Relaxed structures from a DFT study of Ca on Y's site next to interstitial H in Y2O3 (Ia-3); on the Y site with 6 O at a mean 2.28 Å

They can include metastable forms, forms that only their symmetry keeps from distorting, and reference structures, such as a clean host or a free molecule. Many lattices were held, and may come from another functional. Learned potentials proposed many of the starting structures, and made any amorphous part.

A supercell with the defect (1 Ca, 1 H, 96 O and 63 Y atoms, charge -1, net moment 1 μB), relaxed in HSE06:
161
Lattice="0 -10.6089 -10.6089 -10.6089 10.6089 0 10.6089 0 -10.6089" pbc="T T T"
O 6.796 -6.688 -20.171
O 9.54 -9.107 -19.833
O 1.368 -1.072 -19.715
Y 7.616 -5.304 -18.569
Y -2.304 0.001 -18.568
Y 5.295 -2.65 -18.224
Y 0.031 2.632 -18.231
O 9.242 -6.356 -17.41
O 3.921 -4.267 -17.399
O 1.386 1.02 -17.353
O 6.353 -6.796 -17.298
O 1.042 -3.813 -17.294
O -1.05 -1.49 -17.294
O 6.803 -3.932 -16.955
O -1.48 1.38 -16.963
O 3.827 -1.39 -16.92
Y 5.304 -10.604 -15.914
Y 7.963 -7.61 -15.922
Y 5.308 -5.306 -15.916
Y 2.653 -3.004 -15.911
Y -2.66 -2.298 -15.912
Y -0.007 -0.003 -15.902
Y 2.657 2.293 -15.907
O 3.811 -6.678 -14.877
O -1.495 -3.923 -14.875
O 9.124 -3.927 -14.871
O 1.486 -1.385 -14.863
O -3.819 1.383 -14.9
O -4.273 -1.487 -14.556
O 4.263 -3.814 -14.532
O 6.358 -1.492 -14.526
O 1.045 1.487 -14.52
O -1.039 3.811 -14.533
O 3.924 -9.559 -14.432
O 6.691 -6.345 -14.431
O 1.376 -4.261 -14.426
O -1.385 -1.048 -14.425
O 3.928 1.041 -14.413
Y 5.318 -7.962 -13.605
Y -0.008 -2.65 -13.612
Y -2.309 -5.303 -13.263
Y 3.002 -5.304 -13.265
Y 2.301 -0.001 -13.258
Y 7.617 0.001 -13.258
Y -2.301 5.3 -13.261
Y -3.011 0.006 -13.246
Y 0 -7.955 -12.924
Y 5.306 -2.65 -12.913
Y -5.302 -2.638 -12.91
Y -0.004 2.648 -12.904
O -6.727 -1.113 -12.155
O 1.371 -6.335 -12.108
O -3.926 -4.287 -12.094
O 6.688 -4.254 -12.104
O 3.925 -1.042 -12.099
O -1.365 1.037 -12.097
O 1.382 4.258 -12.097
O 4.257 -6.784 -11.996
O -1.05 -3.81 -11.997
O 1.045 -1.493 -11.99
O -4.201 1.544 -12.031
O 6.35 1.489 -11.99
O 4.262 3.804 -11.988
O -1.044 6.793 -11.991
O 1.497 -9.21 -11.698
O -1.493 -6.682 -11.659
O 3.812 -3.916 -11.658
O -3.765 -1.42 -11.719
O 6.794 -1.377 -11.652
O -1.488 3.925 -11.653
O 1.496 1.379 -11.648
Y 2.64 -7.591 -10.609
Y -5.302 -5.303 -10.609
Y -0.008 -5.288 -10.616
Y 5.302 -5.302 -10.612
Y -2.665 -2.989 -10.622
Y -7.941 -2.304 -10.614
Y 2.65 -2.299 -10.61
Y -10.574 0.029 -10.586
Ca -5.302 -0.013 -10.616
Y -0.007 0.002 -10.607
Y 5.305 0.002 -10.61
Y -2.675 2.299 -10.605
Y 7.957 2.307 -10.611
Y 2.653 3.001 -10.608
Y -0.002 5.302 -10.61
Y -2.648 7.614 -10.611
O 1.487 -3.909 -9.569
O -1.492 -1.378 -9.561
O 3.815 1.381 -9.568
O -3.822 3.947 -9.571
O 1.481 6.675 -9.568
O -1.488 9.238 -9.567
O -6.856 1.415 -9.512
O 1.023 -6.744 -9.231
O -4.257 -3.82 -9.227
O -6.411 -1.547 -9.185
O 4.26 -1.487 -9.23
H -8.921 1.444 -9.193
O -1.026 1.486 -9.227
O 1.044 3.813 -9.228
O -4.261 6.808 -9.232
O -1.378 -4.255 -9.118
O 1.382 -1.043 -9.118
O 6.68 1.043 -9.121
O -3.898 1.113 -9.063
O -6.693 4.286 -9.13
O 3.923 4.256 -9.115
O -1.388 6.349 -9.124
Y -0.007 -2.645 -8.305
Y -5.311 2.646 -8.305
Y 5.305 2.654 -8.306
Y -0.004 7.954 -8.309
Y 2.3 -5.293 -7.961
Y -7.604 -0.024 -7.956
Y -2.319 0.015 -7.964
Y 3 0.002 -7.958
Y -3.009 5.307 -7.963
Y 2.302 5.308 -7.96
Y -0.002 2.651 -7.611
Y -5.307 7.96 -7.609
O -3.923 -1.05 -6.79
O 1.381 1.045 -6.799
O -1.385 4.264 -6.801
O -6.687 6.353 -6.794
O -3.928 9.567 -6.805
O 1.042 -3.814 -6.683
O -1.044 -1.491 -6.682
O -6.34 1.484 -6.667
O 4.255 1.494 -6.692
O -4.266 3.822 -6.686
O 3.808 -1.379 -6.353
O -9.106 3.917 -6.354
O 1.486 3.927 -6.351
O -3.82 6.688 -6.351
O -1.489 1.385 -6.347
Y -2.65 -2.306 -5.308
Y -5.3 -0.004 -5.303
Y -0.001 0.001 -5.308
Y 2.652 2.307 -5.304
Y -2.657 3.003 -5.312
Y -10.605 5.298 -5.307
Y -5.308 5.306 -5.305
Y -0.004 5.307 -5.309
Y -7.956 7.608 -5.3
O 1.484 -1.384 -4.266
O -3.806 1.381 -4.255
O -6.791 3.92 -4.257
O 1.037 1.497 -3.942
O -1.05 3.817 -3.933
O -6.35 6.787 -3.927
O -1.38 -1.044 -3.815
O -3.925 4.259 -3.82
O -9.227 6.347 -3.812
Y 0.001 -2.647 -2.997
Y -5.302 2.651 -3.001
Y 2.314 -0.013 -2.653
Y -7.603 5.304 -2.649
O -1.375 1.051 -1.485
O -9.59 9.136 -1.375
O -6.794 6.661 -1.038
